Calculated properties

Na2PdO2 (#71)
functional: phonons at Γ and the response to a field (r2SCAN)
static dielectric constant used in AMSET: 7.8
effective polar optical phonon energy: 45 meV

LaMg2ZnP3 (#194)
functional: phonons at Γ and the response to a field (r2SCAN)
static dielectric constant used in AMSET: 18.2
effective polar optical phonon energy: 29 meV

HgZnSeS (R3m)
functional: phonons at Γ and the response to a field (r2SCAN)
static dielectric constant used in AMSET: 14.6
effective polar optical phonon energy: 22 meV

Rb2Te3 (#62)
functional: phonons at Γ and the response to a field (r2SCAN+rVV10)
static dielectric constant used in AMSET: 12.6
effective polar optical phonon energy: 13 meV